Computed values

Task: estimate the r²SCAN result for a (310)-oriented surface of Cu1 Si2 Ti2 (P4/mbm).
Answer: surface energy per unit area 1.9 J/m²

Q: What does r²SCAN give for the (103) surface of CaNi2Ge2 (I4/mmm) (no spin)?
A: The surface energy per unit area is 1.1 J/m².

Q: What does r²SCAN give for a (10-10)-oriented surface of Hf1 Mo2 (P63/mmc)?
A: The surface energy per unit area is 2.9 J/m².

Task: estimate the r²SCAN result for a (01-12)-oriented surface of ordered DySe0.5S0.5 (R3m).
Answer: surface energy per unit area 0.9 J/m²

Q: What does r2SCAN+rVV10 give for a (001)-oriented surface of strontium zirconium trioxide (Pnma)?
A: The surface energy per unit area is 1.5 J/m².

Task: estimate the PBEsol result for a (103)-oriented surface of Sb1 Si2 Ti5 (I4/mcm).
Answer: surface energy per unit area 2.1 J/m²

Q: What does r2SCAN+rVV10 give for a (011)-oriented surface of Ag1 As1 S1 (Pnma)?
A: The surface energy per unit area is 0.5 J/m².

Task: estimate the r²SCAN result for a (210)-oriented surface of B2 Fe1 Ir5 Sc2 (P4/mbm).
Answer: surface energy per unit area 2.6 J/m²